Calculated properties

With DFT (r2SCAN), we obtain for an O atom (neighbours Ga at 1.84 Å (which has 4 O), Zn at 1.91 Å (4 O), Zn at 2.01 Å (3 O); 3.02 Å from the defect) at interstitial H (charge -1; as H on metal; nearest metals Zn at 1.7 Å, Zn at 1.8 Å, Ga at 3.3 Å, In at 3.5 Å and In at 3.6 Å) in low-density a-InGaZnO4 (ρ = 5.24 g/cm³) (remark: not checked against measurements; a learned potential made the glass; usually not the lowest form at this charge; includes a lasting rearrangement of the glass; without the cell's charged background, about 0.2 eV higher per unit of positive charge; with the core hole its sign may differ) an initial-state O 1s core-level binding energy shift relative to the O average in the defect-free film of 0.20 eV and an initial-state O 1s core-level binding energy shift relative to the same atom in the defect-free structure of 0.66 eV.